Computed values

gaseous Zr(NH2)(NMe2), name: amido(dimethylamido)zirconium | ωB97M-V without VV10//ωB97X-D3(BJ) (remark: not checked against measurements; a ground state's spin is unsure; spin-contaminated) | average static electronic dipole polarizability 19.7 Å3
gaseous Al(NEtMe2), name: (ethyldimethylamine)aluminium | ωB97M-V without VV10//ωB97X-D3(BJ) (remark: not checked against measurements) | average static electronic dipole polarizability 21.6 Å3
gaseous BOF, name: fluorooxoboron | ωB97M-V without VV10//ωB97X-D3(BJ) (remark: not checked against measurements) | average static electronic dipole polarizability 2.51 Å3
gaseous SiH3(iBu), name: isobutylsilane | ωB97M-V without VV10//ωB97X-D3(BJ) (remark: not checked against measurements) | average static electronic dipole polarizability 11.9 Å3
gaseous CdI, name: cadmium monoiodide | ωB97M-V without VV10//ωB97X-D3(BJ) (remark: not checked against measurements) | average static electronic dipole polarizability 12.2 Å3
gaseous iPr, name: isopropyl radical | ωB97M-V without VV10//ωB97X-D3(BJ) (remark: not checked against measurements) | average static electronic dipole polarizability 6.10 Å3
gaseous ZnH(SH), name: hydrido(sulfanyl)zinc | ωB97M-V without VV10//ωB97X-D3(BJ) (remark: not checked against measurements) | average static electronic dipole polarizability 7.32 Å3
gaseous Rh(cod), name: (1,5-cyclooctadiene)rhodium | ωB97M-V without VV10//ωB97X-D3(BJ) (remark: not checked against measurements) | average static electronic dipole polarizability 18.3 Å3
gaseous Ta(NMe2)2, name: bis(dimethylamido)tantalum | ωB97M-V without VV10//ωB97X-D3(BJ) (remark: not checked against measurements) | average static electronic dipole polarizability 21.1 Å3
gaseous Mo(CO)2, name: dicarbonylmolybdenum | ωB97M-V without VV10//ωB97X-D3(BJ) (remark: not checked against measurements; a ground state's spin is unsure) | average static electronic dipole polarizability 12.5 Å3
gaseous TiCl4(NH3), name: amminetetrachlorotitanium | ωB97M-V without VV10//ωB97X-D3(BJ) (remark: not checked against measurements) | average static electronic dipole polarizability 16.2 Å3
gaseous VOF, name: fluorooxovanadium | ωB97M-V without VV10//ωB97X-D3(BJ) (remark: not checked against measurements) | average static electronic dipole polarizability 4.55 Å3